Q: What does revTPSS give for CaMo2O8Sr (I-4)?
A: The mean electron effective mass is 2.68 electron masses.

Q: What does r²SCAN give for KNO2 (C2) (remark: without LO-TO splitting)?
A: The highest zone-center phonon frequency is 1361 cm⁻¹.

Q: What does GGA-PBEsol give for LuTaO4 (C2/m)?
A: The bulk modulus is 164 GPa.

Task: estimate the AM05 result for Al2As4Ba2Sr (C2/m) (remark: doubtful: it includes the strain energy of another functional's geometry).
Answer: formation energy -0.91 eV per atom

Q: What does rev-vdW-DF2 give for TaMo4 (I4/mmm)?
A: The density of states within about 0.2 eV of the Fermi level is 0.442 states/eV per atom.

Q: What does HSE give for Nb2ZnC (P63/mmc) (-1% biaxial strain in the (10-10) plane)?
A: The calculated band gap is 0.00 eV.

Q: What does r²SCAN+rVV10 give for GePb2SSe5 (P3m1)?
A: The lowest optical phonon at the zone centre (negative if imaginary) is -64.02 cm⁻¹.

Task: estimate the SevenNet-0+D3(BJ) (machine-learned potential) result for Al3InO12Sc4 (P-1).
Answer: shear modulus (Hill average) 92.23 GPa, Young's modulus (Hill average) 238.5 GPa, highest zone-centre vibration of the computed cell 718.0 cm⁻¹, Poisson's ratio (Hill average) 0.293, longitudinal speed of sound in a polycrystal 8.193 km/s and transverse speed of sound in a polycrystal 4.433 km/s